{"compound": "tetragonal Al3AsSb2", "space_group": "P-4m2", "method": "PET-OMat-S (machine-learned potential)", "atomic volume [Å3/atom]": 27.9}
{"compound": "TaVTe8", "space_group": "P422", "system": "+3.6% biaxial strain in the (110) plane, other dimensions held", "method": "DFT-PBE", "net spin moment [Bohr magnetons per atom]": 0.09}
{"compound": "Hf2ZrTiSi4", "space_group": "Pm", "method": "DFT-PBEsol", "DOS within ~0.2 eV of EF [states/eV per atom]": 0.264}
{"compound": "tetragonal strontium oxide (SrO)", "space_group": "P4/nmm", "method": "MS2", "calculated Eg (direct) [eV]": 3.722, "measured": "SrO (NaCl structure, Fm-3m): smallest direct gap = 5.79 eV (2 K, at X)"}
{"compound": "orthorhombic WSnTe4", "space_group": "Pmn2_1", "method": "r2SCAN+rVV10", "remark": "doubtful: it includes the strain energy of another functional's geometry", "E_form [eV per atom]": 0.00}
{"compound": "orthorhombic Sn2ZnO3", "space_group": "Cmm2", "system": "3 GPa", "method": "r2SCAN+D3(BJ)", "lattice parameter a [angstrom]": 5.324, "lattice constant b [angstrom]": 15.98, "lattice parameter c [angstrom]": 4.390, "mass density [g/cm³]": 6.238, "mean nearest-neighbour distance [angstrom]": 2.059, "min. Sn–1NN distance [angstrom]": 2.183}
{"compound": "orthorhombic Zr3HfO8", "space_group": "Amm2", "method": "DFT (LDA)", "remark": "doubtful: it includes the strain energy of another functional's geometry", "E_form [eV per atom]": -3.86}
{"compound": "monoclinic Zr4AgCu", "space_group": "C2/m", "method": "PET-OMAD-S (machine-learned potential)", "atomic volume [Å3/atom]": 19.7}
{"compound": "2H-tungsten diselenide", "system": "ε_biax = +2.4% in the (0001) plane, all other strains zero", "method": "PBE+D3(BJ)", "frequency of the lowest Γ-point optical mode (negative values denote imaginary frequencies) [1/cm]": 23.00}
{"compound": "InSbSeTe2", "system": "sheet", "method": "PBE+D3(BJ)", "frequency of the lowest Γ-point optical mode (negative values denote imaginary frequencies) [1/cm]": 24.67}
{"compound": "trigonal PtReSe4", "space_group": "P3m1", "system": "1.5 GPa", "method": "DFT (LDA)", "DOS within ~0.2 eV of EF [states/eV per atom]": 0.618, "degree of spin polarisation around EF [%]": 60.53, "highest spin moment of any atom [Bohr magnetons]": 0.709}
{"compound": "monoclinic SrYbMg4Bi4", "space_group": "C2/m", "method": "SevenNet-0 (machine-learned potential)", "modulus of rigidity (Hill average) [GPa]": 9.58, "VRH-averaged elastic modulus E [GPa]": 25.90}
{"compound": "antiperovskite La3AlN", "space_group": "Pm-3m", "method": "DFT (r2SCAN)", "DOS within ~0.2 eV of EF [states/eV per atom]": 0.458}
{"compound": "MoMn3O8", "space_group": "P2/m", "method": "DFT (LDA)", "remark": "doubtful: it includes the strain energy of another functional's geometry", "E_form [eV per atom]": -2.09}
{"compound": "LaPdGa6", "space_group": "P4/mmm", "system": "-1.2% biaxial strain in the (110) plane", "method": "DFT-PBE", "(110) out-of-plane strain [%]": 1.385}
{"compound": "trigonal Sn6C5Ge", "space_group": "P3m1", "method": "r2SCAN+rVV10", "atomic volume [Å3/atom]": 17.6}
{"compound": "boron phosphide (BP)", "system": "freestanding sheet", "method": "HSE06@PBE", "calculated Eg (direct) [eV]": 1.374}
{"compound": "δ-H3AlO3", "system": "-1% equibiaxial strain in (001)", "method": "DFT-PBE", "strain energy per atom [meV/atom]": 1.333, "mean in-plane stress σ∥ (positive = tensile) [GPa]": -2.537}
{"compound": "tetragonal MgSnO2", "space_group": "P4mm", "method": "r2SCAN+rVV10", "atomic volume [Å3/atom]": 17.3}
{"compound": "tetragonal Na2ScBiSb", "space_group": "P4/nmm", "system": "+1.6% equibiaxial strain in (001)", "method": "DFT-PBE", "DOS within ~0.2 eV of EF [states/eV per atom]": 0.834}
{"compound": "K2Bi4S7", "space_group": "C2/c", "method": "PET-OMAD-S (machine-learned potential)", "atomic volume [Å3/atom]": 28.3}
{"compound": "tetragonal B12PbSi", "space_group": "P4/mmm", "method": "DFT-PBE", "remark": "doubtful", "directionally averaged hole effective mass (harmonic mean) [m_e]": 0.386}
{"compound": "monoclinic Si5C7", "space_group": "Cm", "system": "-0.5% equibiaxial strain in (010)", "method": "r2SCAN+D3(BJ)", "DOS within ~0.4 eV of EF [states/eV per atom]": 0.084}
{"compound": "matlockite-type BaFI", "system": "uniaxially strained by -0.8% along [100]", "method": "PBE+D3", "electron band mass [m_e]": 0.46}